Calculated properties

Within HSE06 on r2SCAN+rVV10 geometries, antipolar orthorhombic HfO$_{2}$ (space group Pbca) doped with Y on 12.5% of cation sites and compensating vacancies on 3.12% of O sites, dopants filling successive adjacent cation planes stacked along the polar-phase b axis (Hf$_{28}$Y$_{4}$O$_{62}$ periodic cell, no epitaxial constraint, relaxed lattice) (remark: not checked against measurements) is found to have a highest filled level relative to the polar Pca21 phase's (aligned at the anions) of -0.05 eV and a lowest empty level relative to the polar Pca21 phase's (aligned at the anions) of 0.14 eV.
Within HSE06 on r2SCAN+rVV10 geometries, monoclinic (P21/c) Hf0.5Zr0.5O2 with Se on 1.56% of the anion sites (stress-free, one quasi-random Hf16Zr16O63Se cell) (remark: not checked against measurements) is found to have a highest filled level relative to the polar Pca21 phase's (aligned at the anions) of 0.17 eV and a lowest empty level relative to the polar Pca21 phase's (aligned at the anions) of -0.07 eV.
P21/c ZrO$_{2}$ with 3.12% of the cations replaced by Al and 3.12% by V (zero stress, one Zr$_{30}$AlVO$_{64}$ special quasirandom structure (SQS)) was studied in HSE06 on r2SCAN+rVV10 geometries (remark: not checked against measurements), where its highest filled level relative to the polar Pca21 phase's (aligned at the anions) equals 0.03 eV and its lowest empty level relative to the polar Pca21 phase's (aligned at the anions) equals 0.06 eV.
Within HSE06 on r2SCAN+rVV10 geometries, P21/c Hf$_{0.5}$Zr$_{0.5}$O$_{2}$ with 3.12% of the cations replaced by Mg and 3.12% by W (zero stress, one Hf$_{15}$Zr$_{15}$MgWO$_{64}$ special quasirandom structure (SQS)) (remark: not checked against measurements) is found to have a highest filled level relative to the polar Pca21 phase's (aligned at the anions) of 0.00 eV and a lowest empty level relative to the polar Pca21 phase's (aligned at the anions) of -0.13 eV.